| compound | system | method | remark | result |
|---|---|---|---|---|
| cuprite (copper(I) oxide) | molybdenum at an interstitial site | DD-RSH-CAM | the guest may have taken a host atom's site; this charge state isn't settled | d$_{min}$(Mo–O), q = +2 1.97 Å; d$_{min}$(Mo–O), q = +1 1.94 Å |
| rs-MgO (16-f.u. supercell, 2 Mg replaced with Be) | one quasi-random cell, (001) film at -1% biaxial strain, space group P1, pseudocubic axes a ≤ b | LDA | the same calculation in r2SCAN+rVV10 missed its lab check; r2SCAN+rVV10 missed a lab check of how strain shifts anatase's soft mode | soft-mode frequency along the a axis 473 cm⁻¹; soft-mode frequency along the b axis 395 cm⁻¹; wavenumber of the soft transverse optical phonon polarised along c 416 cm⁻¹; soft-mode fraction of the ionic dielectric constant along a 0.11; Δε$_{soft}$/ε$_{ion}$ along b 0.24; c-axis soft-mode contribution normalized to the c-axis ionic dielectric constant 0.11 |
| pair of neutral Ga and Cd atoms in vacuum | lowest electronic state found, head-on collision, by centre-of-mass energy | scalar-relativistic ωB97M-V | not checked against measurements | r$_{min}$(E = 1 eV) 2.167 Å; r$_{min}$(E = 3 eV) 1.942 Å; r$_{min}$(E = 10 eV) 1.655 Å; r$_{min}$(E = 30 eV) 1.391 Å; r$_{min}$(E = 100 eV) 1.117 Å; r$_{min}$(E = 300 eV) 0.877 Å |
| an extra Re atom in amorphous Ta4N5 | relaxed from the largest voids, mean over sites | r²SCAN | this method missed its lab check; a learned potential made the glass; the glass settled further at some sites; other atoms move most in some hops; single hops understate the barrier to diffusion | E$_m$ of the easiest single hop 1.48 eV; saddle-point solution energy of the lowest-barrier hop vs. bulk Re 3.13 eV |